First-principles data

Within WC, Rh2B in Pnma is found to have a density of states N(E) averaged over approximately E_F ± 0.4 eV of 0.760 states/eV per atom. A neutral vacancy on the Y sublattice (V_Y) (site 2 of 2) in Y3GeTe2 in No. 71 (30-atom host supercell) was studied in HSE06, where its density of states N(E) averaged over approximately E_F ± 0.4 eV equals 0.185 states/eV per atom. Within HISS, Ba at the La position (Ba_La) in beta-YbLaS3 (site fraction 1/6) is found to have a density of states N(E) averaged over approximately E_F ± 0.4 eV of 0.544 states/eV per atom. Ti2IrCo2PtAl2 in P-4m2 was studied in N12 (remark: doubtful: the average over energy may be far from the value at the Fermi level itself, and can even change the other way), where its density of states N(E) averaged over approximately E_F ± 0.4 eV equals 0.631 states/eV per atom. Within AM05, Zr at the Ta position (Zr_Ta) (site 3 of 4) in WTa2HfC4 in No. 160 (doped with 25% zirconium) is found to have a density of states N(E) averaged over approximately E_F ± 0.4 eV of 0.303 states/eV per atom. Within EV93, Sn at the Ta position (Sn_Ta) (site 1 of 2) in MoTa2HfC4 in No. 119 (doped with 10% tin) is found to have a density of states N(E) averaged over approximately E_F ± 0.4 eV of 0.337 states/eV per atom. Co2AlSi2 in P-3m1 was studied in PBEsol, where its density of states N(E) averaged over approximately E_F ± 0.4 eV equals 0.335 states/eV per atom. Ga at the In position (Ga_In) (12-fold site) in In5ZnCa in No. 123 (site fraction 1/20) was studied in PBEsol, where its density of states N(E) averaged over approximately E_F ± 0.4 eV equals 0.430 states/eV per atom. Within r²SCAN, C at the P position (C_P) in Co2YSiP in No. 107 (site fraction 1/5) (remark: doubtful: this method may have relaxed the cell to another structure than the given one) is found to have a density of states N(E) averaged over approximately E_F ± 0.4 eV of 0.457 states/eV per atom, a spin polarisation near the Fermi level of 16.21 %, a total magnetic moment per cell of 6.63 μ_B and a maximum spin magnetic moment on a single atom of 0.829 μ_B. Pb at the Mo position (Pb_Mo) in MoTiC2 in No. 166 (site fraction 1/7) was studied in rMS-RPBEl, where its density of states N(E) averaged over approximately E_F ± 0.4 eV equals 0.323 states/eV per atom. Within r²SCAN, a neutral Sc-on-Pt antisite in Sc4IrPt2Zn in R-3m (32-atom cell) is found to have a density of states N(E) averaged over approximately E_F ± 0.4 eV of 0.602 states/eV per atom. Within rev-vdW-DF2, Pd3TeSe3 in Cm is found to have a density of states N(E) averaged over approximately E_F ± 0.4 eV of 0.512 states/eV per atom. Pt10PbGeP2 in I4/mmm was studied in LDA, where its density of states N(E) averaged over approximately E_F ± 0.4 eV equals 0.417 states/eV per atom. A neutral vacancy on the Sn sublattice (V_Sn) in SnLa3Sb2 in No. 71 (30-atom host supercell) was studied in SOGGA, where its density of states N(E) averaged over approximately E_F ± 0.4 eV equals 0.537 states/eV per atom. Within HSE06, a neutral In self-interstitial (In_i) in Ga3In4Te6Se in No. 2 (28-atom host supercell) is found to have a density of states N(E) averaged over approximately E_F ± 0.4 eV of 0.357 states/eV per atom. A neutral vacancy on the Pt sublattice (V_Pt) in PtLaAs in No. 194 (24-atom host supercell) was studied in r2SCAN+SOC, where its density of states N(E) averaged over approximately E_F ± 0.4 eV equals 0.297 states/eV per atom. Within r²SCAN, Br substituting for Se in Pd3Se in Cmcm (1 in 8) is found to have a density of states N(E) averaged over approximately E_F ± 0.4 eV of 0.509 states/eV per atom. Bi at the Si position (Bi_Si) (next to 5 Si, 4 Ta and 1 W) in WTaSi4 in No. 12 (site fraction 1/24) was studied in rev-vdW-DF2, where its density of states N(E) averaged over approximately E_F ± 0.4 eV equals 0.246 states/eV per atom. Within r²SCAN, a neutral Ga-on-Ru antisite in TaRuCoGa in F-43m (32-atom cell) is found to have a density of states N(E) averaged over approximately E_F ± 0.4 eV of 0.347 states/eV per atom, a spin polarisation near the Fermi level of 76.77 %, a total magnetic moment per cell of 9 μ_B and a maximum spin magnetic moment on a single atom of 1.321 μ_B. Ag7Au3 in No. 2 was studied in r²SCAN, where its density of states N(E) averaged over approximately E_F ± 0.4 eV equals 0.233 states/eV per atom. Within r2SCAN+rVV10, Ga at the Rh position (Ga_Rh) in Rh3Se8 in No. 148 (site fraction 1/9) is found to have a density of states N(E) averaged over approximately E_F ± 0.4 eV of 0.352 states/eV per atom. Ta substituting for V (next to 6 Al and 6 V) in V5Al4 in I4/mmm (1 in 15) was studied in LDA, where its density of states N(E) averaged over approximately E_F ± 0.4 eV equals 0.720 states/eV per atom. Within r2SCAN+rVV10, a neutral vacancy on the Nb sublattice (V_Nb) in 2H-NbTe2 in No. 194 (24-atom host supercell) is found to have a density of states N(E) averaged over approximately E_F ± 0.4 eV of 0.582 states/eV per atom. Bi at the Sn position (Bi_Sn) (site 1 of 3) in HgSn5Se6 in No. 12 (site fraction 1/15) was studied in r²SCAN, where its density of states N(E) averaged over approximately E_F ± 0.4 eV equals 0.253 states/eV per atom.